Simulation summary

Compound	Space group	System	Functional	Shear modulus [GPa]	Young's modulus [GPa]
monoclinic AgHgAsTe3	Cc	-	r2SCAN+rVV10	15	38
NaLiReAl	P4/nmm	no spin	DFT-r2SCAN	26	64
hexagonal ReCoB	P-62m	-	DFT-r2SCAN	150	395
hexagonal MoAlB4	P6/mmm	-	DFT-r2SCAN	145	363
cubic Th8C	Fm-3m	-	r2SCAN+rVV10	28	71
cubic ZrNi4In	F-43m	-	DFT-r2SCAN	74	195
RhTl	P63/mmc	no spin	DFT-r2SCAN	20	57
cubic Ti6InPb	Fm-3m	-	DFT-r2SCAN	55	141
orthorhombic CrTiN2	Imm2	-	DFT-PBE	220	532
hexagonal BaZnGe	P6_3/mmc	-	DFT-r2SCAN	33	80
GdNiP	P63/mmc	-	DFT-r2SCAN	65	167
cubic HfNi4Cu	F-43m	-	DFT-r2SCAN	94	245
BaAl2Te4	P4/nbm	-	DFT-r2SCAN	14	36
tetragonal GdZnSi	I-4m2	-	DFT-r2SCAN	65	157
β-Na2ThF6	-	-	r2SCAN+rVV10	30	79
rhombohedral Li2CoAlO4	R-3m	-	DFT-r2SCAN	109	266
cubic LuWOs2	Pm-3m	-	DFT-r2SCAN	65	179
orthorhombic IrGe	Cmc2_1	-	DFT-r2SCAN	66.9	180
trigonal Li5NiN2	P-3m1	-	DFT-PBE	35	86
tetragonal YZr3N4	P4/mmm	-	DFT-r2SCAN	156.6	384
orthorhombic Sc3ZnC4	Immm	-	DFT-r2SCAN	117.4	283
tetragonal Pt2CdZnGa2	P4/nmm	-	DFT-r2SCAN	15	44
kappa-Co3AlC	-	spin-paired calculation	DFT-r2SCAN	125	322
orthorhombic MgTlBi	Pnma	-	r2SCAN+rVV10	12	31